LDA run on Sc4C2SSe (space group P-6m2, no. 187), (11-20) surface plane, d_slab = 5.2 Å (remark: doubtful: it includes the strain energy of another functional's geometry) finished: E_surf = 1.98 J m-2
rigid-ion Morse (force field) run on alumina (space group C2/c, no. 15), (010) surface plane, d_slab = 5.7 Å finished: E_surf = 2.30 J m-2; vs measured: Al2O3 (phase not stated): mean surface energy = 0.905 J/m² (polycrystal)
PBEsol run on RhAuO2 (space group P6_3/mmc, no. 194), (10-10) surface plane, d_slab = 13.3 Å finished: E_surf = 1.15 J m-2
PBEsol run on Zn4Ba3Ge2 (space group C2/m, no. 12), (110) surface plane, d_slab = 16.5 Å finished: E_surf = 0.83 J m-2
r2SCAN+rVV10 run on FeNb8 (space group Fmmm, no. 69), (001) surface plane, d_slab = 13.6 Å finished: E_surf = 2.67 J m-2
HSE06 run on Zn4CdS4Se (space group I-4m2, no. 119), (100) surface plane, d_slab = 7.8 Å finished: E_surf = 0.41 J m-2
LDA run on Ti3Te (space group Pm-3m), (111) surface, 9.4 Å film (remark: doubtful: it includes the strain energy of another functional's geometry) finished: E_surf = 1.50 J m-2
N12 run on PtTa (space group Cmcm, no. 63), (110) surface plane, d_slab = 8.1 Å (remark: doubtful: it includes the strain energy of another functional's geometry) finished: E_surf = 2.34 J m-2